Simulation summary

cubic PbNbO₃ (space group Pm3̄m), lattice parameters set to PbTiO₃ values; DFT-r2SCAN; nearest-neighbor distance averaged over all atoms 2.133 angstrom; avg. NN distance at the Nb site (6 neighbors) 1.970 angstrom
cubic MgTiFe₄ (space group F4̄3m); DFT-PBEsol (remark: doubtful; without LO-TO splitting); highest phonon wavenumber at q = 0 (without LO–TO splitting) 386 cm⁻¹